Computed values

formula; symmetry; system; functional; remark; result
NbTiSi4; Amm2; (010) face, d_slab = 3.5 Å; DFT-PBEsol; -; D(E) averaged from about 0.2 eV below to about 0.2 eV above E_F 0.986 states/eV per atom
NiTiSi4; R-3m; (11-20) face, d_slab = 7.3 Å; SevenNet-l3i5 (machine-learned potential); -; surface energy per unit area 1.5 J/m²
PtBaP; P213; Se on the P site, 1 out of 16; DFT-r2SCAN; -; energy of substitution 0.0 eV
Cd4CsAs3; R-3m; neutral Cs vacancy, 32-atom host supercell; DFT-r2SCAN; -; D(E) averaged from about 0.4 eV below to about 0.4 eV above E_F 0.236 states/eV per atom
Mo3ReS7Te; P3m1; -; DFT (LDA); -; D(E) averaged from about 0.4 eV below to about 0.4 eV above E_F 0.173 states/eV per atom
WTaSTe3; Pm; -; MACE-MPA-0 (machine-learned potential); -; formation energy per atom -0.4 eV/atom
ordered Sn0.5Ge0.5; Imm2; (010) face, H-capped slab of thickness 21.5 Å; DFT-PBE; -; "nucleus-to-nucleus film thickness excluding hydrogen atoms 18.79 Å; minimum interatomic distance excluding H atoms 2.493 Å"
Al4NiCoRh2; P4/mmm; -; DFT-PBEsol; -; "cell parameter a 5.827 Å; lattice parameter c 2.928 Å; mass density 7.205 g/cc; ⟨d_NN⟩ 2.520 Å; average distance from Al to its 8 nearest neighbors 2.527 Å"
NaCl-type ZrP; -; neutral P vacancy, 32-atom supercell, P-rich conditions; MACE-MPA-0 (machine-learned potential); -; defect formation energy 2.6 eV
Heusler SnFe2Ti; -; neutral Sn antisite on the Ti site, relative to the pure elements, supercell of 32 atoms; DFT-PBEsol; -; defect formation energy 2.3 eV
Cu2Ag; P-3m1; (10-10) face, d_slab = 9.3 Å; DFT-PBEsol; doubtful: the k-mesh, or the interpolation on it, may be too coarse; D(E) averaged from about 0.2 eV below to about 0.2 eV above E_F 0.329 states/eV per atom
Au2SrO4; I41/a; neutral Au vacancy, relative to the pure elements, supercell of 28 atoms; PBE+D3(BJ); doubtful: it includes the strain energy of another functional's geometry; defect formation energy 4.3 eV
otavite (CdCO3); R-3c; -; DFT-PBEsol; -; electron effective mass m* 0.58 m_e
hcp Hf; P63/mmc; -; DFT-r2SCAN; -; D(E) averaged from about 0.4 eV below to about 0.4 eV above E_F 0.754 states/eV per atom
GeSc2SeTe3; Imm2; (100) face, d_slab = 14.5 Å; optB86b-vdW; doubtful: it includes the strain energy of another functional's geometry; surface energy per unit area 0.3 J/m²
SnSrO3; Imma; N on the O site (3-fold site), 1 out of 24; DFT-r2SCAN; -; energy of substitution 5.2 eV